r²SCAN run on ZrCu3 (P63/mmc), (0001) surface, 6.3 Å film finished: average nearest-neighbour interatomic distance = 2.570 Å, slab thickness between the outermost nuclei = 4.122 Å, shortest nearest-neighbor distance = 2.522 Å
HSE run on potassium barium tantalum oxide KBaTa₂O₆ (Fm3̄m) finished: electronic DOS in a window of about ±0.4 eV centered on the Fermi energy = 0.156 states/eV per atom